DFT results

1. outward diffusion of H at the Rh(100) surface, the most weakly bound atom of an adsorbed layer of 10.4 H atoms/nm² (6 per cell), with the others left on the surface, from its most stable site 2.15 to 4.3 Å deep to that up to 2.15 Å deep: r2SCAN+rVV10 on rescaled rev-vdW-DF2 geometries (remark: not checked against measurements; the saddle leads to a state with another adatom moved) overall ΔE‡ (no ZPE correction) 0.45 eV
2. O out-diffusion at the Al/Ru-terminated RuAl(110) surface, 5.3 O/nm² adlayer (4/cell), weakest-bound atom, 2.15–4.3 Å deep → subsurface ≤ 2.15 Å deep, most stable site of each range, rest on the surface: r2SCAN+rVV10 on rescaled rev-vdW-DF2 geometries (remark: not checked against measurements; the slab may have a lower magnetic state) overall ΔE‡ (no ZPE correction) 1.24 eV
3. F-terminated α-Al₂O₃(0001) (15.3 F/nm²), ligand transfer F* + TaCl5 → Cl* + TaFCl4, which hands Cl to a top Al atom (originally bonded to 3 O and 3 F), surface unit cell of 1.37 nm²: RPBE//r2SCAN+rVV10 (remark: r2SCAN+rVV10 missed its lab check on barriers; a lower path may exist; a surface atom is also pulled from its site; the product has a lower form) overall barrier including desorption (largest rise from any state to a later one) 2.54 eV
4. Si(100)-(2×1), with one H on each dimer atom, reaction Si-H* + Ta(OEt)5 → Si-Ta(OEt)4* + EtOH (ligand exchange on a hydrogen-ended surface), 1.18 nm² cell: rev-vdW-DF2//r2SCAN+rVV10 (remark: not checked against measurements) overall energy barrier including desorption (largest rise from any state to a subsequent one) 1.14 eV
5. P in-diffusion at Si-terminated tetragonal MoSi₂(112), from the most stable adsorbed state of P to its most stable absorbed state at depth ≤ 2.15 Å, at 1.2 atoms/nm²: r2SCAN+rVV10 on rescaled rev-vdW-DF2 geometries (remark: not checked against measurements; the saddle leads to a state with a displaced host atom) overall ΔE‡ (no ZPE correction) 4.91 eV
6. inward diffusion of F at the Si/Ti-terminated TiSi(210) surface, axes b < c < a, 1.0 F atoms/nm², from its most stable site on the surface to that up to 2.15 Å deep: r2SCAN+rVV10 on rescaled rev-vdW-DF2 geometries (remark: not checked against measurements) overall ΔE‡ (no ZPE correction) 3.27 eV
7. clean TiO₂-terminated (001) surface of tetragonal SrTiO₃, etch step *OH + *OH → *O + H2O(g) (H2O forming from OH and a neighbouring OH; once the site has reacted with 2 HF), surface unit cell of 1.21 nm²: RPBE//r2SCAN+rVV10 (remark: not checked against measurements; a higher saddle may lie on the way; the initial surface may have a lower form) overall barrier including desorption (largest rise from any state to a later one) 0.76 eV
8. LaF3(0001), ligand transfer F* + BF2Cl → Cl* + BF3, which hands Cl to a top La atom (originally bonded to 9 F), 1.33 nm² cell: r2SCAN+rVV10 (remark: this method missed its lab check on barriers; a higher saddle may lie on the way; a lower path may exist; a more strongly bound state lies off this path) overall barrier including desorption (largest rise from any state to a later one) 0.59 eV
9. (2×1)-reconstructed Si₀.₅Ge₀.₅(100) surface with each dimer atom terminated by one hydrogen atom, etch step (*Ge)2(*SiH)Ge• + Cl2(g) → (*Ge)2(*SiH)GeCl + Cl(g) (the dangling bond taking Cl from Cl2), 1.22 nm² supercell: RPBE//r2SCAN+rVV10 (remark: r2SCAN+rVV10 missed its lab check on barriers; no saddle was found; one random arrangement of the alloy; other bonds change too; semilocal DFT tends to lower or remove radicals' barriers; the barrier from the intact adsorbed state is unknown) overall energy barrier (largest increase from any state to a subsequent one, including desorption) 1.32 eV
10. outward C migration at ferromagnetic Ni(111), C coverage 2.1 nm⁻², lowest-energy subsurface site (depth ≤ 2.15 Å) → lowest-energy adsorption site: r2SCAN+rVV10 on rescaled rev-vdW-DF2 geometries (remark: the same calculation in rev-vdW-DF2 missed its lab check) overall ΔE‡ (no ZPE correction) 1.25 eV
11. InP(110) at zero adsorbate coverage, etch step *PH2 + *PH → *P + PH3(g) (PH3 forming from PH2 and a neighbouring PH; once the site has reacted with 3 HBr), surface unit cell of 1.47 nm²: ωB97M-V//r2SCAN+rVV10 (remark: not checked against measurements; a better way to the gas may need less; a higher saddle may lie on the way; other bonds change too; the initial surface may have a lower form; the reference surface relaxed to a lower form; the saddle covers only a later part of the step) overall barrier including desorption (largest rise from any state to a later one) 1.87 eV
12. N out-diffusion at the Pt(111) surface, N coverage 10.6 atoms/nm² (5 per cell), most weakly bound atom moving from its most stable subsurface site (depth ≤ 2.15 Å) to its most stable surface site, the rest staying adsorbed: RPBE on rescaled rev-vdW-DF2 geometries (remark: not checked against measurements) overall ΔE‡ (no ZPE correction) 1.27 eV
13. inward migration of Cl at the IrSi(011) surface with Si termination, b < a < c, 1.3×10¹⁴ Cl atoms/cm², inward from the best on-surface site to the best site in the top 2.15 Å: rev-vdW-DF2 (remark: not checked against measurements; a whole plane shifted sideways, so it may depend on the slab's size; the saddle leads to a state with a displaced host atom) overall ΔE‡ (no ZPE correction) 6.76 eV, ΔE_ZPE (transition state minus initial state) 0 eV, attempt frequency at 300 °C 1.1e+12 s⁻¹
14. hydroxylated bixbyite In2O3(111), with 3.4 bridging OH per nm², etch step *In + *OH + HBr(g) → *In-Br + H2O(g) (HBr turning OH into H2O), 1.78 nm² cell: rev-vdW-DF2//r2SCAN+rVV10 (remark: not checked against measurements; a better way to the gas may need less; no saddle was found) overall energy barrier (largest increase from any state to a subsequent one, including desorption) 0.90 eV
15. hydroxylated m-ZrO₂(1̄11) with 4.5 bridging OH groups per nm², reaction (O)2Zr(NMe2)2* + H2O → (O)2Zr(NMe2)(OH)* + HNMe2 (co-reactant's ligand exchange; following O-H* + Zr(NMe2)4 → O-Zr(NMe2)3* + HNMe2 and then O-H* + O-Zr(NMe2)3* → (O)2Zr(NMe2)2* + HNMe2; the grafted Zr is bonded to four O of the surface), surface cell area 1.33 nm²: r2SCAN+rVV10 (remark: this method missed its lab check on barriers; a higher saddle may lie on the way; the path ends above the lowest product, and the step's own rise may be far lower; the saddle covers only a later part of the step) overall energy barrier including desorption (largest rise from any state to a later one) 1.59 eV
16. 5-fold site on the ScF₃(100) surface, ligand transfer F* + BCl3 → Cl* + BFCl2, which hands Cl to a top Sc atom (originally bonded to 5 F), surface unit cell of 1.62 nm²: ωB97M-V//r2SCAN+rVV10 (remark: r2SCAN+rVV10 missed its lab check on barriers; a higher saddle may lie on the way; a lower path may exist; a more strongly bound state lies off this path) overall barrier including desorption (largest rise from any state to a later one) 1.30 eV